1. cubic indium oxide, gap: HSE06, wavelength: 589, thickness: 500: an independent-particle absorption spectrum (r²SCAN, shifted to HSE06's gap) calculated optical absorption edge minus bandgap 0.76 eV, 589 nm refractive index 2.05, birefringence value (Δn) at λ = 589 nm 0.000 [experiment: refractive index 2.08 (cubic, Tl2O3 type, at 589.3 nm)]
2. ZnGa$_2$SiAs$_4$ [I$\bar{4}$2m], gap: HSE06, wavelength: 589, thickness: 500: an independent-particle absorption spectrum (r²SCAN, shifted to HSE06's gap) calculated optical absorption edge minus bandgap 0.09 eV, 589 nm refractive index 3.75, birefringence value (Δn) at λ = 589 nm 0.047
3. MgFe$_2$Ti$_2$Sn(PO$_4$)$_6$ [R3], gap: HSE06, wavelength: 589, thickness: 500: an independent-particle absorption spectrum (r²SCAN+U, shifted to HSE06's gap) calculated optical absorption edge minus bandgap 0.05 eV, 589 nm refractive index 1.94, birefringence value (Δn) at λ = 589 nm 0.081
4. wolframite-type scandium niobate [P2/c], gap: G0W0, wavelength: 589, thickness: 500: an independent-particle absorption spectrum (r²SCAN, shifted to G0W0's gap) calculated optical absorption edge minus bandgap 0.10 eV, 589 nm refractive index 2.17, birefringence value (Δn) at λ = 589 nm 0.111
5. Mg2ZnS3 [Cmc21], gap: HSE06, wavelength: 589, thickness: 500: an independent-particle absorption spectrum (r²SCAN, shifted to HSE06's gap) calculated optical absorption edge minus bandgap 0.05 eV, 589 nm refractive index 2.13, birefringence value (Δn) at λ = 589 nm 0.017
6. Ba$_2$CdTe$_3$ [Pnma], gap: HSE06, wavelength: 589, thickness: 500: an independent-particle absorption spectrum (r²SCAN+rVV10, shifted to HSE06's gap) calculated optical absorption edge minus bandgap 0.21 eV, 589 nm refractive index 2.83, birefringence value (Δn) at λ = 589 nm 0.009
7. ZnIn$_2$SnO$_6$ [Ibca], gap: HSE06, wavelength: 589, thickness: 500: an independent-particle absorption spectrum (r²SCAN, shifted to HSE06's gap) calculated optical absorption edge minus bandgap 1.00 eV, 589 nm refractive index 2.01, birefringence value (Δn) at λ = 589 nm 0.005
8. ScInS3 [Cmc21], gap: HSE06, wavelength: 589, thickness: 500: an independent-particle absorption spectrum (r²SCAN, shifted to HSE06's gap) calculated optical absorption edge minus bandgap 0.26 eV, 589 nm refractive index 2.59, birefringence value (Δn) at λ = 589 nm 0.260
9. wurtzite-stannite Cu$_2$CdSiSe$_4$, gap: HSE06, wavelength: 589, thickness: 500: an independent-particle absorption spectrum (r²SCAN, shifted to HSE06's gap) calculated optical absorption edge minus bandgap 0.15 eV, 589 nm refractive index 2.91, birefringence value (Δn) at λ = 589 nm 0.133
10. Pr3Re2O9 [P-1], gap: HSE06, wavelength: 589, thickness: 500: an independent-particle absorption spectrum (r²SCAN, shifted to HSE06's gap) (remark: 4f levels left out) calculated optical absorption edge minus bandgap 0.11 eV, 589 nm refractive index 2.59, birefringence value (Δn) at λ = 589 nm 0.603
11. Lu2MoO6 [C2/c], gap: HSE06, wavelength: 589, thickness: 500: an independent-particle absorption spectrum (r²SCAN, shifted to HSE06's gap) calculated optical absorption edge minus bandgap 0.59 eV, 589 nm refractive index 2.24, birefringence value (Δn) at λ = 589 nm 0.127
12. wolframite indium tantalate, gap: G0W0, wavelength: 589, thickness: 500: an independent-particle absorption spectrum (r²SCAN, shifted to G0W0's gap) calculated optical absorption edge minus bandgap 0.24 eV, 589 nm refractive index 2.06, birefringence value (Δn) at λ = 589 nm 0.065